{"compound": "monoclinic Li7CoO16", "space_group": "C2/m", "method": "r2SCANh", "E_f [eV per atom]": -0.97}
{"compound": "trigonal Hf2KN3", "space_group": "P-3m1", "method": "r2SCAN meta-GGA", "calculated VBM–CBM gap [eV]": 2.13}